Calculated properties

1. trigonal Br6NiTc [P-31m, #162], neutral Br interstitial (Br(i)), 24-atom cell: MS-B86bl (remark: doubtful: the run may have ended in a false, metastable or unconverged electronic or spin state) maximum spin magnetic moment on a single atom 1.429 μ_B
2. hexagonal AmCl3 [P6_3/m, #176]: PBEsol maximum spin magnetic moment on a single atom 5.793 μ_B
3. tetragonal Pt9Sc2V [P4/mmm, #123]: r²SCAN (remark: doubtful) maximum spin magnetic moment on a single atom 1.299 μ_B
4. cubic AlF6Gd [Fm-3m, #225]: HSE06 maximum spin magnetic moment on a single atom 6.839 μ_B
5. U3ReO12 [Im-3m]: PBEsol+U maximum spin magnetic moment on a single atom 0.380 μ_B
6. rhombohedral GaInO4Zn [R3m, #160], Ir on the Ga site (Ir(Ga)), 1 in 4: r²SCAN (remark: doubtful: differences from other cells or methods may come from unequal k-meshes, smearings or other settings) maximum spin magnetic moment on a single atom 1.115 μ_B
7. monoclinic Ag2CO3 [P2_1/m, #11], Ru on the Ag site (Ru(Ag)), 1 in 12: HSE12s (remark: doubtful: differences from other cells or methods may come from unequal k-meshes, smearings or other settings) maximum spin magnetic moment on a single atom 2.275 μ_B
8. CaV2O5 [Pmmn]: r²SCAN+rVV10 maximum spin magnetic moment on a single atom 0.767 μ_B